Calculated properties

formula  case  functional  remark  stable defect charge at EF − EV = 0, with EV that of Si₀.₇₅Ge₀.₂₅ [e]  thermodynamically stable charge state at EF = E_CBM in Si₀.₇₅Ge₀.₂₅ [e]
V_Si(H)_3 defect near the interface of a SiO₂ overlayer on Si-strained Si₀.₇₅Ge₀.₂₅(001)  3.5 Å deep in Si₀.₇₅Ge₀.₂₅, measured from interface 1  r2SCAN  one site in one model; shallow levels aren't counted  0.00  -1
Pt_Si substitutional defect near the interface of HfO₂/SiO₂-capped Si₀.₇₅Ge₀.₂₅(001) strained to Si  3.1 Å below interface 1 on the Si₀.₇₅Ge₀.₂₅ side, top SiO₂/Si₀.₇₅Ge₀.₂₅(001) interface  r2SCAN  one site in one model; shallow levels aren't counted  0.00  -1